Calculated properties

With rVV10, we obtain for W4S3Se5 (space group P3m1) (+2.4% biaxial strain in the (0001) plane, other dimensions held) a lowest optical phonon at the zone centre (negative if imaginary) of 13.29 cm⁻¹. Calculations on Sn2PtSe6 (space group P-31m, no. 162) (-0.75% biaxial strain in the (0001) plane) with rev-vdW-DF2 yield a lowest optical phonon at the zone centre (negative if imaginary) of 48.92 cm⁻¹.